According to DFT (r2SCAN), a TaRhAl<sub>2</sub>(110) slab [P4/mmm] (film thickness 16.5 Å) has a mean distance to the nearest neighbour of 2.604 Å, a distance between the film's outermost nuclei of 14.57 Å and a shortest distance between two atoms of 2.519 Å.
At the HSE06+D3 level, a sheet of InGa5Se2S4 [Cm] (1 layer) shows a mean distance to the nearest neighbour of 2.376 Å, a height between the outermost atoms of 4.927 Å, a lattice constant a of 3.682 Å and a lattice constant b of 19.18 Å.
At the DFT (r2SCAN) level, the (110) surface of VW2GeSi5 [I4mm] (4.5 Å film) shows a mean distance to the nearest neighbour of 2.502 Å, a distance between the film's outermost nuclei of 3.058 Å and a shortest distance between two atoms of 2.383 Å.
At the DFT-PBEsol level, a NiBi<sub>3</sub>(010) slab [Pnma] (film thickness 6.1 Å) shows a mean distance to the nearest neighbour of 2.598 Å, a distance between the film's outermost nuclei of 4.952 Å and a shortest distance between two atoms of 2.472 Å.